DFT results

We ran HSE06 on r2SCAN geometries on a Ga atom (bonded to 4 O; 2.85 Å from the defect) at interstitial H (charge -1; as H on metal; nearest metals Ga at 1.6 Å, Zn at 1.8 Å, Ga at 2.9 Å, In at 3.0 Å and Ga at 3.2 Å) in amorphous InGaZnO4 (remark: such values missed their lab check; a learned potential made the glass; usually not the lowest form at this charge) and found that its ⁷¹Ga quadrupole coupling C_Q (eQV_zz/h) is -14.7 MHz.